Computed values

hybrid DFT (HSE06) run on Pt2Cu4Al9 (R3) finished: near-Fermi-level density of states (DOS, window half-width ≈ 0.4 eV) = 0.192 states/eV per atom
HISS run on InAlS2 (C2/m), nitrogen on the sulfur site (NS) (2-fold site), substituted fraction x = 1/16 finished: near-Fermi-level density of states (DOS, window half-width ≈ 0.4 eV) = 0.075 states/eV per atom